Relaxed structures from a DFT study of OH adsorbed on Si-terminated PtSi(011) (axes b < a < c) precovered with 7.6 O per nm²

They can include metastable forms and reference structures, such as a clean host or a free molecule. Learned potentials proposed many of the starting structures, and made any amorphous part.

A slab (HO13Pt48Si48), relaxed in rev-vdW-DF2 with the first 48 atoms held:
110
Lattice="13.2958 0 0 -5.9615 11.8844 0 0 0 22.5" pbc="T T F"
Si 6.135 1.099 6
Si 12.101 1.52 6
Si 1.321 4.07 6
Si 7.286 4.491 6
Si -3.494 7.041 6
Si 2.472 7.462 6
Si 4.988 10.012 6
Si -2.342 10.433 6
Pt 3.877 0.831 6.859
Pt 8.06 2.352 6.859
Pt -0.938 3.802 6.859
Pt 3.245 5.323 6.859
Pt 7.544 6.773 6.859
Pt -1.569 8.294 6.859
Pt 2.729 9.744 6.859
Pt 6.912 11.265 6.859
Pt 10.164 0.376 7.21
Pt 1.167 1.826 7.21
Pt 5.35 3.347 7.21
Pt 9.648 4.797 7.21
Pt 0.535 6.318 7.21
Pt 4.834 7.768 7.21
Pt -4.279 9.289 7.21
Pt 0.019 10.739 7.21
Si 7.906 0.108 8.069
Si 10.422 2.658 8.069
Si 3.091 3.079 8.069
Si 5.607 5.629 8.069
Si -1.723 6.051 8.069
Si 0.793 8.601 8.069
Si 6.758 9.022 8.069
Si -4.021 11.572 8.069
Si 4.608 0.151 9.099
Si 7.124 2.701 9.099
Si -0.206 3.122 9.099
Si 2.31 5.672 9.099
Si 8.275 6.093 9.099
Si -2.505 8.643 9.099
Si 3.461 9.065 9.099
Si 5.977 11.615 9.099
Pt 0.567 0.984 9.958
Pt 4.866 2.433 9.958
Pt 9.049 3.955 9.958
Pt 0.051 5.405 9.958
Pt 4.234 6.926 9.958
Pt 8.533 8.376 9.958
Pt -0.58 9.897 9.958
Pt 3.719 11.347 9.958
Pt 6.952 0.453 10.185
Pt 11.162 1.931 10.197
Pt 2.148 3.424 10.205
Pt 6.327 4.928 10.188
Pt 5.806 9.411 10.22
Pt -3.288 10.886 10.234
Pt -2.665 6.389 10.316
Pt 1.541 7.912 10.268
Si 8.925 1.572 11.062
Si -1.924 4.21 11.102
Si 4.051 4.6 11.121
Si 6.496 7.256 11.078
Si 1.764 10.23 11.079
Si 7.75 10.682 11.139
Si 2.962 1.26 11.247
Si -0.762 7.765 11.151
Si 7.996 4.142 12.146
Si 3.1 6.948 12.238
Si 9.178 7.525 12.221
Si 0.658 4.479 12.259
Pt 5.358 0.018 12.365
Pt 1.055 2.195 12.507
Pt 5.69 3.89 12.776
Pt 0.697 6.776 12.817
Pt 10.335 0.585 12.907
Pt 9.968 5.348 12.957
Pt 7.325 6.293 13.009
Pt 5.033 8.078 12.956
Pt 7.86 1.998 13.12
Pt 2.394 9.223 13.056
Pt -4.13 9.674 13.055
Pt -1.403 3.362 13.231
Pt -1.931 7.981 13.175
Pt 6.505 10.594 13.162
Pt 3.051 4.818 13.255
Pt 2.814 0.368 13.553
Si 12.659 1.087 13.709
Si 5.38 1.86 13.799
Si -1.756 10.285 13.797
Si 4.334 10.19 13.996
Si 0.855 10.794 13.963
Si -1.087 5.826 14.149
Si 5.113 5.912 14.128
Si 9.846 2.915 14.496
O 9.29 4.398 14.796
O 7.591 0.059 14.945
O -0.437 10.213 14.859
Si 9.233 0.355 15.016
O 2.626 3.602 14.97
Si 7.727 9.534 14.961
O -0.153 0.945 15.292
O 4.755 1.888 15.327
Si 3.096 2.118 15.258
Si 1.351 0.268 15.48
O 3.969 10.834 15.529
O -0.98 5.419 15.64
O 5.616 6.2 15.581
O 9.585 1.789 15.733
H 6.688 7.504 15.708
O 7.353 8.255 15.838
O -4.913 10.629 16.024
O 2.269 1.275 16.427

A slab (HO13Pt48Si48), relaxed in rev-vdW-DF2 with the first 48 atoms held:
110
Lattice="13.2958 0 0 -5.9615 11.8844 0 0 0 22.5" pbc="T T F"
Si 6.135 1.099 6
Si 12.101 1.52 6
Si 1.321 4.07 6
Si 7.286 4.491 6
Si -3.494 7.041 6
Si 2.472 7.462 6
Si 4.988 10.012 6
Si -2.342 10.433 6
Pt 3.877 0.831 6.859
Pt 8.06 2.352 6.859
Pt -0.938 3.802 6.859
Pt 3.245 5.323 6.859
Pt 7.544 6.773 6.859
Pt -1.569 8.294 6.859
Pt 2.729 9.744 6.859
Pt 6.912 11.265 6.859
Pt 10.164 0.376 7.21
Pt 1.167 1.826 7.21
Pt 5.35 3.347 7.21
Pt 9.648 4.797 7.21
Pt 0.535 6.318 7.21
Pt 4.834 7.768 7.21
Pt -4.279 9.289 7.21
Pt 0.019 10.739 7.21
Si 7.906 0.108 8.069
Si 10.422 2.658 8.069
Si 3.091 3.079 8.069
Si 5.607 5.629 8.069
Si -1.723 6.051 8.069
Si 0.793 8.601 8.069
Si 6.758 9.022 8.069
Si -4.021 11.572 8.069
Si 4.608 0.151 9.099
Si 7.124 2.701 9.099
Si -0.206 3.122 9.099
Si 2.31 5.672 9.099
Si 8.275 6.093 9.099
Si -2.505 8.643 9.099
Si 3.461 9.065 9.099
Si 5.977 11.615 9.099
Pt 0.567 0.984 9.958
Pt 4.866 2.433 9.958
Pt 9.049 3.955 9.958
Pt 0.051 5.405 9.958
Pt 4.234 6.926 9.958
Pt 8.533 8.376 9.958
Pt -0.58 9.897 9.958
Pt 3.719 11.347 9.958
Pt 6.968 0.492 10.193
Pt 11.183 1.933 10.188
Pt 2.164 3.429 10.224
Pt 6.311 4.911 10.168
Pt -2.649 6.459 10.215
Pt 1.499 7.883 10.205
Pt -3.264 10.896 10.246
Pt 5.807 9.409 10.296
Si 8.921 1.707 11.039
Si -1.925 4.231 10.99
Si 6.521 7.21 10.974
Si 1.619 10.2 11.141
Si 2.964 1.288 11.229
Si 4.022 4.692 11.203
Si 7.798 10.648 11.153
Si -0.701 7.641 11.259
Si 0.54 4.391 12.224
Si 9.035 7.48 12.213
Si 4.193 10.266 12.222
Pt -0.388 11.568 12.427
Pt 1.021 2.127 12.511
Pt 9.81 5.21 12.575
Pt 4.858 7.92 12.658
Pt 10.345 0.65 12.824
Pt 7.199 6.177 12.932
Pt 7.547 1.837 12.95
Pt 5.6 3.829 12.965
Pt -1.563 3.189 13.126
Pt 2.309 9.221 13.129
Pt -4.152 9.636 13.072
Pt 6.454 10.594 13.097
Pt 0.411 6.479 13.232
Pt -2.047 7.815 13.215
Pt 2.88 4.61 13.276
Pt 2.93 0.297 13.472
Si 5.052 1.669 13.638
Si 7.991 4.039 13.646
Si 2.898 6.876 13.615
Si 12.642 1.025 13.763
Si -1.689 10.096 13.856
Si -1.619 5.442 14.149
Si 5.191 5.879 14.199
Si 0.918 10.747 14.265
Si 8.944 0.922 14.657
O 2.148 7.761 14.767
Si 7.68 9.469 14.915
O -0.444 10.172 15.041
Si 10.213 3.398 15.061
O 2.523 3.477 15.146
O 8.663 4.018 15.162
O -0.062 0.877 15.305
O 4.762 1.803 15.295
O 1.9 11.7 15.264
Si 1.419 0.132 15.429
Si 3.117 2.037 15.357
O -2.104 4.68 15.601
O 9.789 1.878 15.721
O 5.383 6.312 15.69
H 6.392 7.527 15.706
O 7.087 8.284 15.783
O -4.901 10.512 15.989
O 2.352 1.05 16.443

A slab (HO13Pt48Si48), relaxed in rev-vdW-DF2 with the first 48 atoms held:
110
Lattice="13.2958 0 0 -5.9615 11.8844 0 0 0 22.5" pbc="T T F"
Si 6.135 1.099 6
Si 12.101 1.52 6
Si 1.321 4.07 6
Si 7.286 4.491 6
Si -3.494 7.041 6
Si 2.472 7.462 6
Si 4.988 10.012 6
Si -2.342 10.433 6
Pt 3.877 0.831 6.859
Pt 8.06 2.352 6.859
Pt -0.938 3.802 6.859
Pt 3.245 5.323 6.859
Pt 7.544 6.773 6.859
Pt -1.569 8.294 6.859
Pt 2.729 9.744 6.859
Pt 6.912 11.265 6.859
Pt 10.164 0.376 7.21
Pt 1.167 1.826 7.21
Pt 5.35 3.347 7.21
Pt 9.648 4.797 7.21
Pt 0.535 6.318 7.21
Pt 4.834 7.768 7.21
Pt -4.279 9.289 7.21
Pt 0.019 10.739 7.21
Si 7.906 0.108 8.069
Si 10.422 2.658 8.069
Si 3.091 3.079 8.069
Si 5.607 5.629 8.069
Si -1.723 6.051 8.069
Si 0.793 8.601 8.069
Si 6.758 9.022 8.069
Si -4.021 11.572 8.069
Si 4.608 0.151 9.099
Si 7.124 2.701 9.099
Si -0.206 3.122 9.099
Si 2.31 5.672 9.099
Si 8.275 6.093 9.099
Si -2.505 8.643 9.099
Si 3.461 9.065 9.099
Si 5.977 11.615 9.099
Pt 0.567 0.984 9.958
Pt 4.866 2.433 9.958
Pt 9.049 3.955 9.958
Pt 0.051 5.405 9.958
Pt 4.234 6.926 9.958
Pt 8.533 8.376 9.958
Pt -0.58 9.897 9.958
Pt 3.719 11.347 9.958
Pt 11.183 1.931 10.136
Pt 6.946 0.465 10.246
Pt 2.163 3.449 10.229
Pt 6.357 4.931 10.156
Pt -2.714 6.402 10.193
Pt 5.792 9.373 10.165
Pt -3.281 10.853 10.202
Pt 1.488 7.871 10.259
Si -1.982 4.223 10.939
Si 7.732 10.603 11.035
Si 2.977 1.25 11.067
Si 8.898 1.715 11.076
Si 6.604 7.237 11.104
Si -0.813 7.731 11.102
Si 1.823 10.192 11.09
Si 4.127 4.599 11.197
Si 0.796 4.461 12.251
Si 2.904 6.919 12.325
Pt 10.648 0.544 12.478
Pt 5.86 3.32 12.452
Pt 1.505 2.23 12.739
Pt 4.88 8.134 12.713
Pt 0.04 10.945 12.749
Pt 9.76 4.891 12.802
Pt -4.274 9.359 12.817
Pt -1.178 3.221 12.905
Pt 0.53 6.695 12.904
Pt 6.996 5.867 13.004
Pt -2.225 7.487 12.992
Pt 6.563 10.42 13.027
Pt 3.189 0.02 13.133
Pt 2.267 9.209 13.14
Pt 7.817 1.394 13.179
Si -0.366 0.873 13.372
Pt 3.136 4.656 13.368
Si 5.322 1.253 13.475
Si 8.801 7.157 13.732
Si -1.972 9.747 13.665
Si 4.222 10.387 13.748
Si 7.851 3.707 13.77
Si -1.367 5.434 13.957
Si 4.892 6.206 14.22
Si 9.692 0.941 14.562
Si 3.098 2.449 14.682
Si 0.379 9.759 14.759
O 0.076 0.551 14.947
O 4.704 1.946 14.862
Si 10.096 3.8 14.966
Si 1.699 0.153 15.103
Si 8.13 9.303 15.111
O -1.199 9.523 15.175
O 3.947 11.299 15.178
O 8.655 7.723 15.315
O 10.409 2.207 15.364
O 8.476 3.916 15.35
O -1.98 4.829 15.45
O 1.589 9.245 15.594
O 6.572 9.308 15.629
O 5.189 6.74 15.654
H 6.113 8.416 15.686
O 2.353 1.485 15.853
O -4.358 10.552 15.855

A slab (HO13Pt48Si48), relaxed in rev-vdW-DF2 with the first 48 atoms held:
110
Lattice="13.2958 0 0 -5.9615 11.8844 0 0 0 22.5" pbc="T T F"
Si 6.135 1.099 6
Si 12.101 1.52 6
Si 1.321 4.07 6
Si 7.286 4.491 6
Si -3.494 7.041 6
Si 2.472 7.462 6
Si 4.988 10.012 6
Si -2.342 10.433 6
Pt 3.877 0.831 6.859
Pt 8.06 2.352 6.859
Pt -0.938 3.802 6.859
Pt 3.245 5.323 6.859
Pt 7.544 6.773 6.859
Pt -1.569 8.294 6.859
Pt 2.729 9.744 6.859
Pt 6.912 11.265 6.859
Pt 10.164 0.376 7.21
Pt 1.167 1.826 7.21
Pt 5.35 3.347 7.21
Pt 9.648 4.797 7.21
Pt 0.535 6.318 7.21
Pt 4.834 7.768 7.21
Pt -4.279 9.289 7.21
Pt 0.019 10.739 7.21
Si 7.906 0.108 8.069
Si 10.422 2.658 8.069
Si 3.091 3.079 8.069
Si 5.607 5.629 8.069
Si -1.723 6.051 8.069
Si 0.793 8.601 8.069
Si 6.758 9.022 8.069
Si -4.021 11.572 8.069
Si 4.608 0.151 9.099
Si 7.124 2.701 9.099
Si -0.206 3.122 9.099
Si 2.31 5.672 9.099
Si 8.275 6.093 9.099
Si -2.505 8.643 9.099
Si 3.461 9.065 9.099
Si 5.977 11.615 9.099
Pt 0.567 0.984 9.958
Pt 4.866 2.433 9.958
Pt 9.049 3.955 9.958
Pt 0.051 5.405 9.958
Pt 4.234 6.926 9.958
Pt 8.533 8.376 9.958
Pt -0.58 9.897 9.958
Pt 3.719 11.347 9.958
Pt 11.193 1.933 10.148
Pt 6.929 0.448 10.216
Pt 2.179 3.428 10.207
Pt 6.344 4.936 10.19
Pt -2.699 6.432 10.212
Pt 5.805 9.396 10.197
Pt -3.256 10.892 10.176
Pt 1.516 7.899 10.282
Si -1.999 4.267 10.964
Si 8.938 1.596 11.068
Si 4.099 4.602 11.11
Si 6.541 7.271 11.108
Si -0.775 7.76 11.148
Si 7.742 10.657 11.134
Si 3.098 1.212 11.194
Si 1.822 10.211 11.172
Si 0.753 4.377 12.177
Si 8.029 3.748 12.312
Si 3.088 6.954 12.286
Pt 10.671 0.512 12.537
Pt 1.266 2.072 12.495
Pt -3.985 9.402 12.533
Pt 5.655 3.533 12.679
Pt -1.237 3.11 12.866
Pt 7.222 5.985 12.915
Pt 0.706 6.635 12.862
Pt 0.081 11.039 12.853
Pt 9.874 5.046 13.049
Pt 5.062 7.966 13.021
Pt 7.697 1.508 13.108
Pt -2.041 7.505 13.11
Pt 3.095 4.714 13.212
Pt 2.402 9.168 13.172
Pt 6.635 10.262 13.253
Pt 3.083 0.124 13.383
Si 12.858 0.812 13.507
Si 5.349 1.363 13.736
Si 8.939 7.351 13.719
Si -1.907 9.849 13.722
Si 4.312 10.402 13.907
Si -1.077 5.488 14.012
Si 5.118 5.748 14.134
Si 9.481 0.991 14.543
Si 10.695 3.601 14.717
O 2.641 3.355 14.845
Si 0.429 9.778 14.787
O 0.029 0.692 15.092
Si 3.203 1.905 15.167
O 8.45 7.9 15.188
O -1.145 9.546 15.23
O 3.846 11.397 15.229
O 4.846 1.708 15.301
Si -4.443 11.856 15.342
Si 7.487 9.25 15.355
O 10.052 2.291 15.467
O -1.527 4.655 15.456
O 1.649 9.23 15.585
O 5.354 5.992 15.652
O -4.804 10.408 16.003
O 2.368 1.028 16.297
H 5.944 7.962 16.333
O 6.308 8.877 16.408

A slab (O12Pt48Si48), relaxed in rev-vdW-DF2 with the first 48 atoms held:
108
Lattice="13.2958 0 0 -5.9615 11.8844 0 0 0 22.5" pbc="T T F"
Si 6.135 1.099 6
Si 12.101 1.52 6
Si 1.321 4.07 6
Si 7.286 4.491 6
Si -3.494 7.041 6
Si 2.472 7.462 6
Si 4.988 10.012 6
Si -2.342 10.433 6
Pt 3.877 0.831 6.859
Pt 8.06 2.352 6.859
Pt -0.938 3.802 6.859
Pt 3.245 5.323 6.859
Pt 7.544 6.773 6.859
Pt -1.569 8.294 6.859
Pt 2.729 9.744 6.859
Pt 6.912 11.265 6.859
Pt 10.164 0.376 7.21
Pt 1.167 1.826 7.21
Pt 5.35 3.347 7.21
Pt 9.648 4.797 7.21
Pt 0.535 6.318 7.21
Pt 4.834 7.768 7.21
Pt -4.279 9.289 7.21
Pt 0.019 10.739 7.21
Si 7.906 0.108 8.069
Si 10.422 2.658 8.069
Si 3.091 3.079 8.069
Si 5.607 5.629 8.069
Si -1.723 6.051 8.069
Si 0.793 8.601 8.069
Si 6.758 9.022 8.069
Si -4.021 11.572 8.069
Si 4.608 0.151 9.099
Si 7.124 2.701 9.099
Si -0.206 3.122 9.099
Si 2.31 5.672 9.099
Si 8.275 6.093 9.099
Si -2.505 8.643 9.099
Si 3.461 9.065 9.099
Si 5.977 11.615 9.099
Pt 0.567 0.984 9.958
Pt 4.866 2.433 9.958
Pt 9.049 3.955 9.958
Pt 0.051 5.405 9.958
Pt 4.234 6.926 9.958
Pt 8.533 8.376 9.958
Pt -0.58 9.897 9.958
Pt 3.719 11.347 9.958
Pt 6.934 0.449 10.219
Pt 11.193 1.927 10.157
Pt 2.169 3.422 10.205
Pt 6.348 4.944 10.192
Pt -2.697 6.428 10.211
Pt 5.802 9.388 10.198
Pt -3.265 10.884 10.218
Pt 1.514 7.901 10.287
Si -1.996 4.262 10.964
Si 8.945 1.595 11.057
Si 4.098 4.613 11.094
Si 7.737 10.651 11.104
Si 3.087 1.227 11.165
Si 6.512 7.284 11.157
Si -0.782 7.758 11.159
Si 1.819 10.21 11.171
Si 0.741 4.37 12.172
Si 8.04 3.725 12.283
Si 3.091 6.953 12.283
Pt 1.274 2.064 12.508
Pt 10.589 0.518 12.6
Pt 5.669 3.466 12.613
Pt -4.063 9.389 12.649
Pt -1.241 3.108 12.876
Pt 7.204 5.93 12.913
Pt 0.687 6.632 12.861
Pt 0.095 11.034 12.87
Pt 7.757 1.501 13.132
Pt 9.869 5.004 13.096
Pt -2.082 7.486 13.116
Pt 5.042 7.921 13.138
Pt 3.096 4.718 13.184
Pt 2.369 9.154 13.172
Pt 6.523 10.341 13.164
Pt 3.212 0.223 13.37
Si 12.823 0.85 13.535
Si -1.899 9.86 13.655
Si 5.453 1.374 13.8
Si 8.929 7.212 13.801
Si -1.079 5.476 14.019
Si 4.246 10.384 13.961
Si 5.127 5.663 14.156
Si 9.462 0.97 14.646
Si 8.051 9.44 14.724
Si 10.732 3.556 14.759
Si 0.407 9.733 14.791
O 2.708 3.427 14.864
O 0.085 0.741 15.102
Si 3.316 2.007 15.203
O 8.352 7.894 15.236
O -1.187 9.524 15.183
Si 1.622 0.132 15.292
O 3.813 11.363 15.311
O 4.945 1.773 15.353
O 10.073 2.27 15.543
O -1.511 4.652 15.476
O 1.59 9.167 15.628
O 5.412 5.497 15.667
O -4.604 10.475 15.833
O 2.448 1.131 16.311
